clean Mo(110), C atom (bonded to 3 H and Si; one of 3 alike) of intact adsorbed SiMe3F, surface coverage 0.89 nm⁻² / r2SCAN ΔSCF on r2SCAN+rVV10 geometries (remark: its lab check passed, but had no case like this; at best metastable, as a reacted form is lower; the hole is probably overscreened in this small cell) / C 1s BE (vs. EF, one-point calibration to experiment) 284.52 eV
clean β-Si3N4(0001) slab, Cl atom (bonded to Ta, and to Si of the surface; Cl-Ta 2.85 Å, Cl-surface Si 2.08 Å) of intact adsorbed TaCl5, surface coverage 0.67 nm⁻² / HSE06 ΔSCF on r2SCAN+rVV10 geometries (remark: its lab check passed, but had no case like this; the surface is metastable, as it has a lower form; partly dissociated, with a bond stretched by over 18%) / binding energy Eb of the chlorine 2p3/2 level with respect to the vacuum level of the surface without adsorbates (calibrated to one measured line) 205.92 eV
the reaction Hf(NH2)Br3* → Hf(HBr)(NH)Br2* on Hf/N-terminated HfN(100) / rev-vdW-DF2 (remark: this method missed its lab check) / Ea from the adsorbed reactant 3.06 eV
CH3CCH* → CH2CCH* + H* on θ-CuAl2(101) (Al/Cu-terminated) / rev-vdW-DF2 (remark: not checked against measurements) / energy of reaction with all species adsorbed separately 0.40 eV